DFT results

At the GGA-PBE level, CsIrSe2 (R-3m) shows a magnetic moment of 0.00 μ_B/atom.
At the GGA-PBE level, Nd3CoNi2Ga3 (P-62m) (remark: 4f moments left out) shows a magnetic moment of 0.00 μ_B/atom.
According to GGA-PBEsol, LaAl2 (P6/mmm) has a magnetic moment of 0.00 μ_B/atom.
According to r2SCANh, LiBaP7 (P213) has a magnetic moment of 0.00 μ_B/atom.
At the GGA-PBE level, Na12Zn4As3 (R3m) shows a magnetic moment of 0.00 μ_B/atom.
According to r2SCAN+rVV10, Th2CF2 (R-3m) has a magnetic moment of 0.00 μ_B/atom.
According to r²SCAN, Hf2NiN (Cmcm) has a magnetic moment of 0.00 μ_B/atom.
At the r2SCAN+U+rVV10 level, VTcBr6 (P-31m) shows a magnetic moment of 0.75 μ_B/atom.
At the GGA-PBE level, MnBe2 (P63/mmc) shows a magnetic moment of 0.00 μ_B/atom.
At the HSE level, K2AgP (Cmcm) shows a magnetic moment of 0.00 μ_B/atom.
According to r2SCAN+U, NiAlO2 (R-3m) (remark: the magnetic order is undecided) has a magnetic moment of 0.25 μ_B/atom.
According to GGA-PBE, MnSO4 (manganese sulfate) (Cmcm) has a magnetic moment of 0.00 μ_B/atom.
According to HSEsol, Cs2RbI3 (Cmcm) has a magnetic moment of 0.00 μ_B/atom.
According to r²SCAN, DyPtSi (Pnma) (remark: 4f moments left out) has a magnetic moment of 0.00 μ_B/atom.
According to r²SCAN, MnAs2 (Pa-3) has a magnetic moment of 1.00 μ_B/atom.
According to GGA-PBE, Rb2CoS2 (Ibam) has a magnetic moment of 0.00 μ_B/atom.
According to GGA-PBE, Ba5PtTlGa (Fmmm) has a magnetic moment of 0.00 μ_B/atom.
According to r2SCAN+U, Na2Ni3O6(O2) (P-1) has a magnetic moment of 0.08 μ_B/atom.
According to r2SCAN+rVV10, K2PdI2Br4 (I4/mmm) has a magnetic moment of 0.00 μ_B/atom.
According to r2SCAN+rVV10, LiBa2InS4 (Ama2) has a magnetic moment of 0.00 μ_B/atom.
At the r2SCAN+rVV10 level, RbKBr (P-3m1) shows a magnetic moment of 0.00 μ_B/atom.
According to r²SCAN, Cs2KP7 (P1) has a magnetic moment of 0.00 μ_B/atom.
At the r²SCAN level, Cs3CdBr5 (I4/mcm) shows a magnetic moment of 0.00 μ_B/atom.
According to r2SCAN+U, Sr2FeSnO6 (R-3) has a magnetic moment of 0.40 μ_B/atom.